First-principles data

Crystal & Space group & Theory & Rigidity modulus [GPa] & Young's modulus [GPa] \\
\hline
HfFeTe & F-43m, #216 & r2SCAN+rVV10 & 89 & 226 \\